DFT results

ScHfIrCo in F-43m, biaxial ε∥ = +2%, (110) plane; DFT (PBEsol); volume 16.2 Å³/atom
In4AlNSb4 in R3m; DFT (PBEsol); volume 29.6 Å³/atom
ZrTiW2C3 in Cm; r2SCAN meta-GGA; volume 12.2 Å³/atom
TiMoTaC3 in P3m1, [0001] axis strained uniaxially by -2%; DFT (PBEsol); volume 10.3 Å³/atom
Ag2TeS in Cmc21; DFT (PBEsol); volume 23.6 Å³/atom
CdI2-type nickel(IV) oxide, [0001] axis strained uniaxially by -3%; HSE06+D3; volume 9.8 Å³/atom
ordered BaN3I0.5Br0.5 in Pm; HSE06 hybrid DFT; volume 22.2 Å³/atom
HfAuZn4 in P6/mmm, [0001] axis strained uniaxially by -0.8%; MACE-MPA-0 (machine-learned potential); volume 16.2 Å³/atom